First-principles data

MnPd5 (space group P-62m), +6.75% shear strain between [1-100] and [11-20] by HSE06 (remark: not the ground state) → calculated band gap 0.00 eV
cubic Cl6 Cs2 K1 Mo1 (space group Fm-3m, #225) by PBEsol+SOC → calculated band gap 1.41 eV